Calculated properties

When F at the Ir(111)/β-Si3N4(0001) coincidence interface (1 solute per 1.60 nm², 25:3 surface unit cell match, twist angle 30°, Si3N4 strain 3.2% and 3.2%) is calculated with DFT-r2SCAN (remark: not checked against measurements; an idealized interface, with no sites tried inside the Si3N4; may not be fully relaxed), the free-surface segregation energy from a substitutional site in bulk Ir (negative if bound) (solute on the Ir fracture surface) is -4.34 eV. We ran r2SCAN+rVV10 on an Al atom (bonded to F and 2 C, and to 2 Cu of the surface) of intact adsorbed AlMe2F on bare Cu(111) surface (adsorbed at an areal density of 1.14/nm²) and found that its bond length Al-F is 1.73 Å, its bond length Al-C is 1.97 Å, its shortest bond length Al-Cu (to the surface) is 2.67 Å, its longest bond length Al-Cu (to the surface) is 2.68 Å and its height above the adsorbate-free surface's top heavy atom is 2.3 Å. We ran r2SCAN+rVV10//rev-vdW-DF2 on the reaction MoH* → Mo* + H* on Mo(110) (remark: this method puts whole depositions too far uphill) and found that its reaction energy (each species adsorbed separately) is -0.17 eV. We ran LAK on r2SCAN geometries on a Zn atom (bonded to 4 O; to 5 O without the defect; 3.27 Å from the defect) at interstitial H (charge +1; as a hydroxyl; nearest metals Ga at 2.4 Å, Ga at 2.6 Å, Zn at 2.6 Å, Zn at 2.6 Å and Zn at 2.6 Å) in non-crystalline Ga-Zn oxide of metal composition Ga:Zn = 1:1 (remark: such values missed their lab check; a learned potential made the glass; includes a lasting rearrangement of the glass) and found that its quadrupole coupling C_Q of ⁶⁷Zn is -22.0 MHz. We ran DFT (LDA) on Pca2₁ Hf0.5Zr0.5O2 with 6.25% La on cation sites, compensated by vacancies on 1.56% of O sites ((111)-oriented film at -1% epitaxial strain, biaxial, one Hf15Zr15La2O63 special quasirandom structure, uniform switching through the t-phase) (remark: not checked against measurements; the tetragonal structure is distorted) and found that its switching barrier is 58.0 meV per formula unit, its energy of the reversed state relative to the start, with the dopants left in place is 44.5 meV per formula unit and its spontaneous polarization (half the charge switched along c) is 50.2 μC/cm². We ran ωB97X-D3(BJ) on gaseous Rh(CO) (name: carbonylrhodium) and found that its zero-point energy is 0.202 eV. When Pca2₁ ZrO2 with 3.12% Sr on cation sites, compensated by vacancies on 1.56% of O sites ((001) film, -2% biaxial strain, Zr31SrO63 SQS cell, homogeneous polarization switching via Pbcm with O crossing the cation planes) is calculated with DFT (LDA) (remark: not checked against measurements), the energy of the reversed state relative to the start, with the dopants left in place is -0.2 meV per formula unit and the spontaneous polarization (half the charge switched along c) is 64.2 μC/cm². We ran r2SCAN+rVV10 on polar o-Hf0.5Zr0.5O2 co-doped on the cation sublattice with Ge (6.25%) and Ti (6.25%) (zero external stress, random alloy modelled by one Hf14Zr14Ge2Ti2O64 SQS) and found that its effective coordination number of Ge is 5.7, its mean bond length of Ge is 1.921 Å, its effective coordination number of Hf is 6.5, its mean bond length of Hf is 2.118 Å, its effective coordination number of Zr is 6.5 and its mean bond length of Zr is 2.133 Å. When the reaction Hf(CO)* + CO(g) → Hf(CO)2* at a top Hf atom (originally bonded to 6 F) on amorphous form of HfF4 (A = 1.39 nm² per surface cell) is calculated with ωB97M-V//r2SCAN+rVV10 (remark: not checked against measurements; a state may be metastable; one site of one small amorphous model), the reaction energy of the ligand's uptake is -0.05 eV. When a Ga atom (with a share of the trapped electrons; neighbours O at 1.87, 1.87 and 1.98 Å; nearest metal In at 2.60 Å; 1.51 Å from the defect) at an O vacancy holding one H (charge -1; as H on metal; the missing O was bonded to 2 In and 1 Ga; nearest metals Ga at 1.5 Å, In at 1.8 Å, In at 2.3 Å, Zn at 3.1 Å and Zn at 3.2 Å) in non-crystalline InGaZnO4 formed by cooling at 3 kelvin per picosecond is calculated with DFT-r2SCAN (remark: a learned potential made the glass; it may ionize in a larger cell; metals trap two of the electrons, and in HSE06 such forms are almost never as stable as charge +1), the gain of s electrons in the atom's sphere (relative to the same atom without the defect) is 0.09. When the reaction O-H* + Ru(EtCp)2 → O-Ru(EtCp)* + EtCpH (Ru(EtCp)2 = bis(ethylcyclopentadienyl)ruthenium) at a full inhibitor layer of acetic acid (bound by AcOH + OH* → C2H3O2* + H2O; 0.7 per nm²) on methylated a-SiO2 slab modeling SiOCH, bearing 2.8 Si-CH3 groups and 1.4 OH groups per nm² (1.45 nm² supercell, gas pressure 10 Pa) is calculated with transition-state theory on rev-vdW-DF2//r2SCAN+rVV10 (remark: not checked against measurements; one patch of a glass that a learned potential made; the slab may have a lower form; with estimated vibrations), the Arrhenius activation energy of the reaction from the adsorbed state (250 °C) is 2.22 eV, the log10 of the rate constant of the reaction from the adsorbed state in s⁻¹ (250 °C) is -8.2, the log10 of the reverse rate constant in s⁻¹ (250 °C) is 7.9, the Arrhenius activation energy of desorption of the gaseous product (250 °C) is 1.37 eV, the log10 of the rate constant of desorption of the gaseous product in s⁻¹ (250 °C) is 6.1 and the log10 of the reaction probability per collision (250 °C) is -23.5. We ran ωB97M-V/SMD//B3LYP-D4 with no outer waters on [MnF6]3- (solvent: water) (octahedron, 2S+1 = 5) and found that its lowest Wiberg bond order from Mn to F is 0.19 and its highest Wiberg bond order from Mn to F is 0.40. When the initial uptake of bis(cyclopentadienyl)dimethylhafnium after the inhibitor acetylacetone (enol) (100 Pa; a layer with a one-molecule gap in each cell wherever it stays) on bare W(110) versus amorphous Si3N4 with 4.3 NH2 and 4.3 NH per nm² (precursor at 10 Pa) is calculated with transition-state theory on optB88-vdW//r2SCAN+rVV10 (no better than guessing on published processes) (remark: r2SCAN+rVV10 missed its lab check on sticking probabilities; first steps on ideal surfaces, not a film's selectivity; one patch of a glass that a learned potential made; the slab has a lower form; this approach missed its lab check on selectivity; uptake on W(110) is rough), the log10 of the uptake rate on W(110) over that on Si3N4 (150 °C) is 28.1. When an In atom (bonded to 6 O; 3.89 Å from the defect) at an O vacancy holding one H (charge -1; as H on metal; the missing O was bonded to 2 In and 1 Ga; nearest metals In at 1.8 Å, In at 2.2 Å, Ga at 2.9 Å, Ga at 3.2 Å and Ga at 3.2 Å) in non-crystalline In-Ga oxide of metal composition In:Ga = 2:1 is calculated with DFT-r2SCAN (remark: not checked against measurements; a learned potential made the glass; it may ionize in a larger cell; metals trap two of the electrons, and in HSE06 such forms are almost never as stable as charge +1; without the cell's charged background, about 0.2 eV higher per unit of positive charge; with the core hole its sign may differ), the initial-state In 1s binding-energy shift (relative to its element's mean in the defect-free film) is -0.25 eV and the initial-state In 1s binding-energy shift (relative to the same atom without the defect) is 0.12 eV. We ran HSE06 ΔSCF on an In atom (bonded to 4 O at 2.06 to 2.31 Å and 1 N at 2.13 Å; bonded to the added N; 2.4 Å into the amorphous In2O3 from the interface) at an O vacancy with added NH (charge +2; 1.3 Å into the amorphous In2O3 from the interface) in a stack of amorphous In2O3 capped with amorphous HfO2 (remark: atoms' shifts narrowly missed their lab check; one small model of the interface; includes a wider rearrangement of the stack) and found that its core-level In 3d binding-energy shift (relative to the same atom without the defect) is 0.22 eV. We ran ωB97M-V//ωB97X-D3(BJ) on gas-phase AlCl2⁺ production via e⁻ + AlCl2(OH) → AlCl2⁺ + OH + 2e⁻ (remark: not checked against measurements) and found that its thermochemical threshold energy at 0 K is 13.19 eV.